First-principles data

triclinic Fe₆Pd₃PtNi₄ in P1, triclinic / MACE-MPA-0 (machine-learned potential) / GH: 63.97 GPa / Hill Young's modulus EH: 170.6 GPa / highest zone-center phonon frequency of the computed cell: 240.8 cm^-1 / ΔH_mix relative to Fe₃Pt₂Ni₂ (C2/m) and Fe₃Pd₂Ni₂ (C2/m): -0.123 meV/atom / Poisson's ratio νH in the Hill approximation: 0.334 / polycrystalline longitudinal elastic wave velocity vl: 5.075 km/s
triclinic Li₆Nb₂O₇ in P-1, triclinic, phosphorus dopant on an oxygen site (site 3 of 4), 3.57% P substitution / vdW-DF3-opt2 / calculated widest band gap in the vicinity of the Fermi level: 0.911 eV / calculated electronic gap between occupied and empty levels: 0.000 eV
rhombohedral MgCdIn₄O₈ in R3m, rhombohedral, neutral native indium interstitial, 28-atom supercell, referenced to the pure elements / MACE-MPA-0 (machine-learned potential) / E_form: 3.49 eV
rhombohedral Bi2Te3 in R-3m, Na substituting for Bi, 1 in 14 / r2SCAN+rVV10 / unit cell dimension a: 4.387 Å / unit cell dimension c: 31.05 Å / mean dopant-site bond length (CN = 6): 3.177 Å / change in cell volume per atom: -2.110 %
Nb8Al in Fmmm, Zr substituting for Nb (next to 2 Al and 12 Nb), 12.5% Zr / SCAN / average DOS within approximately ±0.4 eV of the Fermi level: 1.052 states/eV per atom
rhombohedral Ru₃PtGa₄ in R-3m, rhombohedral, neutral ruthenium vacancy defect (14-fold site), cell size N_atoms = 32 / PBEsol / average DOS within approximately ±0.4 eV of the Fermi level: 0.424 states/eV per atom
trigonal Zr₃TiAs₄ in P3m1, trigonal, (11-20)-oriented surface, 7.5 Å thick film / HSE06 (remark: doubtful: it includes the strain energy of another functional's geometry) / surface energy: 1.48 J/m^2
NaCaLaF6 in P3 / DD-r2SCANH / calculated widest band gap in the vicinity of the Fermi level: 12.79 eV / calculated electronic gap between occupied and empty levels: 12.79 eV